Calculated properties

Formula	Symmetry	Case	Theory	Remark	Magnetic moment [μB/atom]
CeCoSb2	P4/nmm	-	r²SCAN	doubtful	0.15
Ti3Co2Cu	P4/mmm	(110) surface, 4.2 Å film	LDA	-	0.00
FeLaSi2(001) slab	Cmcm, No. 63	4.0 Å film	r²SCAN	-	0.54
MnScGe(001) slab	I4/mmm, No. 139	20.1 Å film	HSE	doubtful: the cells may be in different spin or electronic states, so their differences needn't come from the stated change	1.13
PtRhMnMg	-	(110)-oriented film, about 9 Å thick, with Cd for the outermost Mg	HSE	-	1.24
AlHgCoRh	F-43m, No. 216	-	SOGGA	-	0.05
Fe2BaSi2(100) slab	I4/mmm, No. 139	8.1 Å film	HSE12	-	1.00
orthorhombic perovskite CoNaF3(100) slab	-	8.4 Å film	HSEsol	not the ground state	0.60
GaCoGe	P4/nmm, No. 129	-	r²SCAN	-	0.22
Sc3Al5Ir4Co2Ni2	Pm	-	HSE	-	0.18
BaFe2Se4	I4/m	(100) surface, 7.7 Å film	GGA-PBEsol	-	0.29
Pd3Ni	I4/mmm	(100) surface, 7.6 Å film	r²SCAN	-	0.53
Pt6Ni2Al	C2/m	-	GGA-PBEsol	-	0.10
Ba2CaRuSe6	C2/m	-	HSE	-	0.00
Fe2GdB2(101) slab	I4/mmm, No. 139	10.0 Å film	HSE	-	2.19
Ni5Pd4CoFe	Cm, No. 8	-	r2SCAN+rVV10	-	0.92
Zn2Au3Ti(110) slab	P4/mmm, No. 123	4.3 Å film	HSE	-	0.27
Sr2UNiO6	Fm-3m	-	PBEsol+SOC	-	0.20
Fe2Co2Ni	R3m	(11-20) surface, 4.9 Å film	HSE12s	-	2.34
PdFeP(100) slab	P4/nmm, No. 129	10.8 Å film	r²SCAN	-	0.66
Fe2LaSi	-	(11-20)-oriented film, about 8 Å thick (on the ordered crystal's own axes), with Os for the outermost Fe	r²SCAN	-	0.59
UNa2O3	C2/m, No. 12	-	optB86b-vdW+U+SOC	-	0.29
Ni3Pd4TiGe4(001) slab	P-42m, No. 111	19.2 Å film	HISS	-	0.21
VMgO3	Cmcm, No. 63	-	MS1	-	0.20